compound & space group & system & functional & remark & bulk elastic modulus [GPa] \\
\hline
Co2NiPtCu4 & P4mm & 1 + 1 superlattice & PET-OMat-S (machine-learned potential) & - & 168 \\
Cu2InGaO4 & P-3m1 & 1 + 1 superlattice & MACE-MPA-0 (machine-learned potential) & - & 129 \\
TaNbC2 & P-6m2 & - & MACE-MPA-0 (machine-learned potential) & - & 285 \\
LaYRh2As2 & Pmm2 & 2 + 2 superlattice & PET-OMat-S (machine-learned potential) & - & 107 \\
Sr2BiTaO6 & Amm2 & - & MACE-MPA-0 (machine-learned potential) & - & 41 \\
CoNiSi2Ge2 & R3m & 2 + 2 superlattice & MACE-MPA-0 (machine-learned potential) & - & 143 \\
WMoSe2S2 & P-6m2 & 4 + 4 superlattice & GFN1-xTB (tight binding) & - & 55 \\
Ru2Co3Ni3 & P-4m2 & - & PET-OMat-S (machine-learned potential) & - & 172 \\
HfZrSn2O8 & C222 & - & SevenNet-l3i5+D3(BJ) (machine-learned potential) & - & 166 \\
TaWMo2As4 & Pmm2 & - & SevenNet-l3i5 (machine-learned potential) & - & 131 \\
Li4BaNaSi2 & P21/m & 2 + 2 superlattice & PET-MAD-S 1.6 (machine-learned potential) & doubtful: it relaxed to a cell whose proportions differ from the given one's by over 8% & 24 \\
Al2SbAs & P-4m2 & 1 + 1 superlattice & PET-OMAD-S+D3(BJ) (machine-learned potential) & - & 62 \\
SnGeSi4 & Pmma & 2 + 2 superlattice & GFN1-xTB (tight binding) & - & 78 \\
In2MgZnSi2N6 & P1 & 1 + 1 superlattice & PET-OMat-S+D3(BJ) (machine-learned potential) & - & 161 \\
Pd2NiPtGe4 & Pm & 1 + 1 superlattice & MACE-MPA-0 (machine-learned potential) & - & 123 \\
FeCoPdPtB4 & Pm & 1 + 1 superlattice & SevenNet-0 (machine-learned potential) & doubtful: it relaxed to a cell whose proportions differ from the given one's by over 8% & 208 \\